formula  space group  case  theory  remark  b(¹⁸⁹Os) (with A∥ = a + 2b) [MHz]
bixbyite In2O3  Ia-3  Os on In's site, charge +3, spin 1, on the In site with 6 O at a mean 2.19 Å, about C2 symmetry, nucleus: Os with 6 O at 1.85 to 2.08 Å, part of the defect and with the most spin  HSE06  transition-metal guests' couplings missed their lab check; the orbital term is left out, and may be large; the isotropic part lacks core polarization; in a test radical the isotropic part was over 25% off the all-electron value  27.0